{"formula": "trigonal Pt5 S5 Se3 Te2", "sg": "P3m1", "case": "neutral V_{Te} center (site 2 of 2), periodic cell with 45 atoms", "xc": "r²SCAN+D3(BJ)", "mean outward NN displacement Δr around the defect [angstrom]": -0.075, "maximum change in position of a host atom [angstrom]": 0.127}